wurtzite beryllium telluride; evGW0 from r2SCAN; evGW0 direct band gap: 4.16 eV [measured: BeTe (F-43m): smallest direct gap = 4.2 eV]
orthorhombic yttrium trifluoride; evGW0 from r2SCAN; evGW0 direct band gap: 12.79 eV
Be2Ge2As3P [C2]; evGW0 from r2SCAN; evGW0 direct band gap: 1.94 eV